{"formula": "Nb₃Se₂S₄", "sg": "C2/m, No. 12", "xc": "r²SCAN+rVV10", "D_calc [g cm⁻³]": 5.10, "energy above the lowest-energy combination of other phases [meV per atom]": 53, "E_coh per atom [eV/atom]": 5.34, "density of states at the Fermi level [per eV per atom]": 0.42}
{"formula": "MgAg₂GeO₄", "sg": "I4̄, No. 82", "case": "temperature: 300", "xc": "HSE06", "phonon thermal conductivity along c at room temperature from Boltzmann transport calculations with the HSE06 hybrid functional [W/(m·K)]": 0.90}
{"formula": "ordered Ge₀.₅Si₀.₅O₂", "sg": "P3₁21, No. 152", "xc": "at 0 K, r²SCAN", "largest component of the clamped Pockels tensor [pm/V]": 0.70, "maximum clamped electro-optic figure of merit n³r [pm/V]": 2.97, "largest clamped electro-optic figure of merit n³r/ε with ε along the field [pm/V]": 0.58}
{"formula": "Ca2LaSnN", "sg": "P4/mmm", "xc": "HSE06", "Λ50 at room temperature (phonon BTE, HSE06) [nm]": 7.4, "four-phonon scattering fraction for heat-carrying phonons at room temperature (BTE, HSE06) [%]": 28.3, "proportion of κ_lat remaining with grain-boundary scattering in 50 nm grains at room temperature (HSE06 hybrid functional) [%]": 79}
{"formula": "Rh₆ScGe₄", "sg": "P6̄m2, No. 187", "xc": "r2SCAN", "phonon contribution to the resistivity at room temperature along the best-conducting axis [μΩ cm]": 28.41}
{"formula": "SnTi₂CaO₆", "sg": "Amm2, No. 38", "xc": "HSE06", "calculated Eg^dir [eV]": 2.99, "D_calc [g cm⁻³]": 4.51, "energy above the lowest-energy combination of other phases [meV per atom]": 44}
{"formula": "GaBe₂CuTe₄", "sg": "I4̄, No. 82", "xc": "r2SCAN", "compression modulus [GPa]": 57}
{"formula": "Sn3WO6", "sg": "R-3", "xc": "HSE06", "cell volume per atom [Å3/atom]": 15.0}
{"formula": "inverse perovskite TlCa₃N", "xc": "r2SCAN", "cell volume per atom [Å3/atom]": 23.8}
{"formula": "MnCd₃Te₄", "sg": "I4̄2m, No. 121", "xc": "r2SCAN", "cell volume per atom [Å3/atom]": 34.3}
{"formula": "(310) Sn₄Pd₂Pr surface", "sg": "Cmcm, No. 63", "xc": "r²SCAN+rVV10", "surface energy [J/m^2]": 1.13}
{"formula": "Rh₅SrP₂", "sg": "Immm, No. 71", "xc": "r²SCAN, quasi-harmonic to first order", "mean linear thermal expansion coefficient at room temperature from r2SCAN [ppm/°C]": 11.1, "linear thermal expansivity α averaged from 300 K to 1000 K using the r2SCAN meta-GGA [ppm/°C]": 11.6, "r2SCAN Grüneisen parameter γ at room temperature": 2.16, "(∂P/∂T)_V at room temperature (r2SCAN) [MPa/K]": 5.27}
{"formula": "AlFe₅Mn₂", "sg": "P4/mmm, No. 123", "xc": "r2SCAN", "formation enthalpy [eV/atom]": -0.03}
{"formula": "Sc3GaO6", "sg": "R-3", "case": "(21-34) surface", "xc": "r2SCAN", "surface energy [J/m^2]": 1.44}
{"formula": "Al₂Sr₃P₄", "sg": "C2/c, No. 15", "xc": "r²SCAN+rVV10", "cell volume per atom [Å3/atom]": 24.7}
{"formula": "FeCa₂LiN₂", "sg": "P4₂/mnm, No. 136", "xc": "HSE06, on the structure from r²SCAN", "electronic contribution to the dielectric constant": 6.30}